KZnP, (11-20) film, about 10 Å thick (on the ordered crystal's own axes), with Rb for the outermost K / DFT-PBEsol / electron affinity: 2.35 eV
InGa2As2Sb [Imm2], (100) surface, 4.2 Å film / HSE03 / electron affinity: 3.55 eV
ScGeTaO6 [P4_2nm], (100)-oriented surface, 4.6 Å film / DFT-PBEsol / electron affinity: 4.21 eV
CdGePAs [Cc], (010)-oriented surface, 12.4 Å film / DFT (LDA) / electron affinity: 4.60 eV
zinc(II) selenide (ZnSe) [R3m], (11-20)-oriented surface, 4.0 Å film / DFT-PBEsol / electron affinity: 3.28 eV [experiment: ZnSe (F-43m): electron affinity 4.09 eV (approximate value)]
ordered Mg0.5Zn0.5Se0.75Te0.25 [Cm], (010)-oriented surface, 6.3 Å film / r2SCAN+D3(BJ) / electron affinity: 3.20 eV
Li2UBr6 [C2/m], (110)-oriented surface, 11.3 Å film / HISS / electron affinity: 3.92 eV
ZnHfN2 [P3m1], (11-20)-oriented surface, 6.5 Å film / HSE12 / electron affinity: 1.73 eV
ordered In0.75Ga0.25Te0.125Se0.875 [Cm], freestanding sheet, 2 layers / r2SCAN+D3(BJ) (remark: doubtful) / electron affinity: 4.19 eV
RbCl2F [P4/mmm], (110)-oriented surface, 8.4 Å film / WC / electron affinity: 3.76 eV
hafnium disulphide (HfS2), Ti-on-Hf substitution (Ti_Hf) in a sheet, 6.25% Ti / vdW-DF2 / electron affinity: 5.57 eV
Cd2OS [I-42d], (110)-oriented surface, 5.8 Å film / DFT-HSE06 / electron affinity: 4.04 eV
Pb4GeTe5 [I4], (110)-oriented surface, 14.2 Å film / AM05 / electron affinity: 3.22 eV
LiFeAl2O6 [C2/m], (010)-oriented surface, 16.8 Å film / DFT-HSE06 (remark: not the ground state) / electron affinity: 4.68 eV
barium fluorosilicate (BaSiF6) [R-3m], (11-20)-oriented surface, 14.4 Å film / r2SCAN+SOC / electron affinity: 1.00 eV
Ca2Ni3O8 [C2/m], (110) surface, 15.0 Å film / BEEF-vdW / electron affinity: 5.16 eV
aluminium chloride (AlCl3) [R-3], freestanding sheet, 1 layer / optB88-vdW / electron affinity: 2.53 eV
BiF3 [P-3c1], (0001) surface, 3.6 Å film / DFT-HSE06 / electron affinity: 4.13 eV
ordered Cd0.8Zn0.2S, thin film exposing the (010) face, about 10 Å thick ({110} on the underlying cubic axes), with Te for the outermost S / DFT-r2SCAN / electron affinity: 3.78 eV
HgP2 [Pna2_1], (100)-oriented surface, 19.6 Å film / GAM / electron affinity: 3.34 eV
WTe2 [P-6m2], sheet, 1 layer / HISS / electron affinity: 3.54 eV
SnGe2 [Imma], (001)-oriented surface, 9.0 Å film, hydrogen-capped / HSEsol (remark: doubtful: this k-mesh is coarse for a metal) / electron affinity: 3.72 eV
Li3YAs2 [P-3m1], (11-20)-oriented surface, 12.6 Å film / vdW-DF3-opt2 / electron affinity: 3.38 eV
CdHg2Se3 [Cc], (010)-oriented surface, 19.5 Å film / HISS / electron affinity: 4.90 eV